Computed values

We ran PBE0-D3(BJ)//ωB97X-D3(BJ) on gaseous SnH(NH2)2 (name: diamidohydridotin) (remark: not checked against measurements) and found that its vertical ionization potential is 7.48 eV, its adiabatic IP is 6.65 eV, its vertical electron affinity is 1.03 eV, its EA_ad is 1.75 eV and its vertical electron detachment energy of the anion is 2.50 eV. When gaseous Mo(MeCp)(NO) (name: (methylcyclopentadienyl)(nitrosyl)molybdenum) is calculated with ωB97M-V//ωB97X-D3(BJ) (remark: not checked against measurements; a ground state's spin is unsure; spin-contaminated), the vertical ionization potential is 6.47 eV and the adiabatic IP is 6.26 eV. When gaseous VS2 (name: vanadium disulfide) is calculated with PBE0-D3(BJ)//ωB97X-D3(BJ) (remark: not checked against measurements; the double hybrid and the other functionals disagree), the vertical ionization potential is 8.83 eV. When gaseous Si(SiH3) (name: (silyl)silicon) is calculated with B2GP-PLYP-D3(BJ)//ωB97X-D3(BJ) (remark: not checked against measurements), the vertical ionization potential is 7.73 eV, the vertical electron affinity is 1.54 eV, the EA_ad is 1.66 eV and the vertical electron detachment energy of the anion is 1.77 eV. We ran B2GP-PLYP-D3(BJ)//ωB97X-D3(BJ) on gaseous MoH3 (name: molybdenum trihydride) (remark: not checked against measurements) and found that its vertical ionization potential is 8.87 eV, its ionization energy (adiabatic, cation rearranged) is 7.45 eV, its vertical electron affinity is 0.40 eV, its EA_ad is 1.06 eV and its vertical electron detachment energy of the anion is 1.81 eV. When gaseous HfEtCl3 (name: trichloro(ethyl)hafnium) is calculated with PBE0-D3(BJ)//ωB97X-D3(BJ) (remark: not checked against measurements), the vertical ionization potential is 9.79 eV, the adiabatic IP is 8.95 eV, the vertical electron affinity is 0.25 eV, the EA_ad is 0.73 eV and the vertical electron detachment energy of the anion is 1.80 eV. We ran PBE0-D3(BJ)//ωB97X-D3(BJ) on gaseous InMe(AsH3) (name: (arsine)(methyl)indium) (remark: not checked against measurements) and found that its vertical ionization potential is 7.07 eV, its adiabatic IP is 6.77 eV and its vertical electron affinity is 0.15 eV. We ran ωB97M-V//ωB97X-D3(BJ) on gaseous Hf(NMe2)(OH)3 (name: (dimethylamido)trihydroxohafnium) (remark: not checked against measurements) and found that its vertical ionization potential is 7.99 eV and its adiabatic IP is 7.42 eV. When gaseous HfH2F (name: fluorodihydridohafnium) is calculated with CCSD(T)//ωB97X-D3(BJ) (remark: not checked against measurements; a structure keeps a stray imaginary mode), the vertical ionization potential is 7.92 eV and the adiabatic IP is 7.44 eV. We ran PBE0-D3(BJ)//ωB97X-D3(BJ) on gaseous AlCl3 (name: aluminium trichloride) and found that its vertical ionization potential is 11.42 eV and its adiabatic IP is 11.20 eV. When gaseous SnMe2I2 (name: diiododimethyltin) is calculated with PBE0-D3(BJ)//ωB97X-D3(BJ) (remark: not checked against measurements), the vertical ionization potential is 8.87 eV, the ionization energy (adiabatic, cation rearranged) is 8.51 eV and the EA_ad is 1.56 eV. We ran CCSD(T)//ωB97X-D3(BJ) on gaseous Te(OH)2 (name: dihydroxotellurium) (remark: not checked against measurements) and found that its vertical ionization potential is 8.61 eV, its adiabatic IP is 8.38 eV, its EA_ad is 0.96 eV and its vertical electron detachment energy of the anion is 2.60 eV. We ran ωB97M-V//ωB97X-D3(BJ) on gaseous GeH2Cl (name: chlorogermyl radical) (remark: not checked against measurements) and found that its vertical ionization potential is 8.93 eV, its adiabatic IP is 7.95 eV, its vertical electron affinity is 1.52 eV, its EA_ad is 2.33 eV and its vertical electron detachment energy of the anion is 2.93 eV. When gaseous SiI(NMe2) (name: (dimethylamido)iodosilicon) is calculated with CCSD(T)//ωB97X-D3(BJ) (remark: not checked against measurements), the vertical ionization potential is 8.55 eV, the adiabatic IP is 8.23 eV, the vertical electron affinity is 0.12 eV, the EA_ad is 0.68 eV and the vertical electron detachment energy of the anion is 1.46 eV. We ran B2GP-PLYP-D3(BJ)//ωB97X-D3(BJ) on gaseous ReO3F (name: fluorotrioxorhenium) (remark: not checked against measurements; spin-contaminated) and found that its vertical ionization potential is 13.02 eV. When gaseous HNiPr2 (name: diisopropylamine) is calculated with B2GP-PLYP-D3(BJ)//ωB97X-D3(BJ), the vertical ionization potential is 8.41 eV and the adiabatic IP is 7.70 eV. When gaseous Mo(CO)5(PF3) (name: pentacarbonyl(trifluorophosphine)molybdenum) is calculated with ωB97M-V//ωB97X-D3(BJ) (remark: not checked against measurements; far from the other functionals), the vertical ionization potential is 8.47 eV and the adiabatic IP is 8.05 eV. When gaseous SnEt2 (name: diethyltin) is calculated with PBE0-D3(BJ)//ωB97X-D3(BJ) (remark: not checked against measurements), the vertical ionization potential is 7.59 eV, the adiabatic IP is 7.24 eV, the vertical electron affinity is 0.76 eV, the EA_ad is 0.86 eV and the vertical electron detachment energy of the anion is 0.90 eV. We ran CCSD(T)//ωB97X-D3(BJ) on gaseous InS (name: indium monosulfide) (remark: not checked against measurements) and found that its vertical ionization potential is 8.81 eV, its adiabatic IP is 8.29 eV, its vertical electron affinity is 2.65 eV, its EA_ad is 2.67 eV and its vertical electron detachment energy of the anion is 2.68 eV. When gaseous Si(CF3) (name: (trifluoromethyl)silicon) is calculated with r2SCAN-D4//ωB97X-D3(BJ) (remark: not checked against measurements), the vertical ionization potential is 8.62 eV, the ionization energy (adiabatic, cation rearranged) is 6.76 eV, the vertical electron affinity is 1.86 eV and the vertical electron detachment energy of the anion is 2.14 eV. We ran ωB97M-V//ωB97X-D3(BJ) on gaseous Mo(CO)3(PF3) (name: tricarbonyl(trifluorophosphine)molybdenum) (remark: not checked against measurements) and found that its vertical ionization potential is 8.30 eV, its vertical electron affinity is 1.42 eV, its EA_ad is 1.73 eV and its vertical electron detachment energy of the anion is 1.96 eV. When gaseous MoO2(NMe2) (name: (dimethylamido)dioxomolybdenum) is calculated with CCSD(T)//ωB97X-D3(BJ) (remark: not checked against measurements), the vertical ionization potential is 8.18 eV, the adiabatic IP is 7.89 eV, the vertical electron affinity is 1.37 eV, the EA_ad is 1.58 eV and the vertical electron detachment energy of the anion is 1.55 eV. We ran PBE0-D3(BJ)//ωB97X-D3(BJ) on gaseous MoO(OH) (name: hydroxooxomolybdenum) (remark: not checked against measurements) and found that its vertical ionization potential is 8.11 eV, its adiabatic IP is 7.98 eV, its vertical electron affinity is 0.76 eV, its EA_ad is 0.82 eV and its vertical electron detachment energy of the anion is 0.85 eV. We ran PBE0-D3(BJ)//ωB97X-D3(BJ) on gaseous MoO2(OEt) (name: ethoxodioxomolybdenum) (remark: not checked against measurements) and found that its vertical ionization potential is 8.85 eV, its adiabatic IP is 8.49 eV, its vertical electron affinity is 1.47 eV, its EA_ad is 1.68 eV and its vertical electron detachment energy of the anion is 1.79 eV.